Calculated properties

According to r2SCAN meta-GGA, Rh5Zn2SiB2 [P4/mbm, #127] has a CIELAB lightness L* of 75, a CIELAB red-green coordinate a* of 2, a CIELAB yellow-blue coordinate b* of 2 and a C* of 3.
At the r2SCAN meta-GGA level, Mg2AlSi2 [P-1, #2] shows a N(EF) of 0.26 per eV per atom.
At the r2SCAN meta-GGA level, Na6BaO4 [P42/nmc, #137] shows an E_hull of 32 meV/atom, a cohesive energy of the solid of 3.38 eV atom⁻¹ and a density ρ of 3.12 g/cm^3.
According to r2SCAN+rVV10 shifted to the HSE06 gap, C6H6ClNO2 [P21/m, #11] has a static refractive index n(0) of 1.73, a high-frequency dielectric constant of 2.98, a refractive index at 589 nm of 1.77, a double refraction at long wavelengths of 0.370, a double refraction for 589 nm light of 0.411 and an Abbe number Vd of 25.
At the r2SCAN meta-GGA level, Rb3GdF6 [C2, #5] shows a conduction-band effective mass of 0.57 m₀.
At the r2SCAN meta-GGA level, SrSiN2 [P21/c, #14] shows an average Bader volume of Sr of 17.2 Å^3, an average Bader volume of Si of 3.2 Å^3 and an average Bader volume of N of 17.3 Å^3.
At the r2SCAN meta-GGA level, V3Pd12Al [P4/mmm, #123] shows an average QTAIM charge of V of 1.28 e, an average QTAIM charge of Pd of -0.46 e and an average QTAIM charge of Al of 1.68 e.
According to r2SCAN meta-GGA, YSc5S6 [C2/m, #12] has a bulk elastic modulus of 105 GPa.
According to r2SCAN+rVV10, C7H14ClN10O6Sm [P-1, #2] has an effective mass of holes in the [10−1] direction of 10 m₀.
At the r2SCAN meta-GGA level, CrRhAl5 [P4/mmm, #123] shows an ωp of 4.99 eV, an rms band velocity at the Fermi level of 6.58 ×10⁵ m/s, a ρλ of 13.8 ×10⁻¹⁶ Ω m², an ωp,min of 4.03 eV, a maximum plasma frequency of 5.41 eV and a ρλ along the most favorable axis of 12.1 ×10⁻¹⁶ Ω m².
At the r2SCAN meta-GGA level, LaMgRhIn3 [Pmma, #51] shows an ε′(633 nm) of -1.9 and an absorptive part ε2 of the complex permittivity for 633 nm light of 31.
According to r2SCAN meta-GGA, MgAgGa4 [F-43m, #216] has a N(EF) of 0.33 per eV per atom.
At the r2SCAN meta-GGA level, LaMg2Sn2 [P4/mmm] shows an average QTAIM charge of La of 1.44 e, an average QTAIM charge of Mg of 1.34 e and an average QTAIM charge of Sn of -2.07 e.
At the r2SCAN meta-GGA level, Mg2HgZnS4 [I-42m] shows a B/G ratio of 2.87, a longitudinal sound velocity of 4.78 km s⁻¹, a speed of sound (transverse waves) of 2.33 km s⁻¹, a Debye velocity of 2.62 km s⁻¹, a TD of 276 K and a minimal lattice thermal conductivity (k_min) of 0.66 W/(m K).
According to r2SCAN meta-GGA, CaIn3 [P63/mmc, #194] has an unscreened Drude plasma energy of 5.70 eV, a minimum Drude plasma frequency over polarization directions of 5.58 eV, an energy of the lowest plasmon mode of 11.33 eV, a plasmonic figure of merit −ε′/ε″ at 633 nm of 1.5, a percentage of solar radiation absorbed by an opaque slab of 21 % and a luminous transmittance T_lum for a 10 nm thin film of 23 %.
According to r2SCAN meta-GGA, BaYCuS3 [P21/m, #11] has a number of 5p electrons per barium atom in filled states of 6.0, a Ba 5p-band center vs. VBM (occupied states) of -13.16 eV, a number of 4d electrons per yttrium atom in filled states of 1.8, a number of 3d electrons per copper atom in filled states of 9.7, a Cu 3d-band center vs. VBM (occupied states) of -1.94 eV and a number of 3p electrons per sulfur atom in filled states of 5.0.